W₃ReS₄Se₄ [P3m1] ((0001) in-plane biaxial strain of -1%) was studied in r2SCAN+D3(BJ), where its ε⊥ (normal to the (0001) plane) equals 0.691 %.